First-principles data

At the TPSS level, VTe2 (P-6m2) (remark: doubtful: it includes the strain energy of another functional's geometry) shows an enthalpy of formation of -0.3 eV atom⁻¹.
At the vdW-DF-cx level, Mn1 O3 Pt1 (R-3, #148) shows a calculated E_gap of 0.7 eV.
At the PET-OMAD-S+D3(BJ) (machine-learned potential) level, TiSiC2 (P63mc) (remark: without LO-TO splitting) shows a highest optical phonon frequency at Γ of 806 1/cm.
According to DFT-PBEsol, Al1 As3 B2 (I-4m2, #119) has an atomic volume of 16 A^3/atom.